LDA against the same mixture run on CaY5As4 (P-3m1), compare: mixture finished: energy in LDA above the mixture of its competing phases = 49 meV per atom